Computed values

Mo$_2$TaVC$_2$ (Cm, No. 8) by r2SCAN+SOC -> volume 12.5 Å³ per atom
SrRhSn (P4/nmm) by HSE06 -> volume 25.8 Å³ per atom